(100)-oriented orthorhombic IrCo$_{4}$Al$_{5}$ surface (space group Cmmm, no. 65), 8.1-Å-thick slab by DFT-HSE06 -> D(E) averaged from about 0.2 eV below to about 0.2 eV above E$_{F}$ 0.284 states/eV per atom
(001)-oriented monoclinic Zr$_{5}$S$_{2}$ surface (space group C2/c, no. 15), 12.7-Å-thick slab by BEEF-vdW -> D(E) averaged from about 0.2 eV below to about 0.2 eV above E$_{F}$ 0.872 states/eV per atom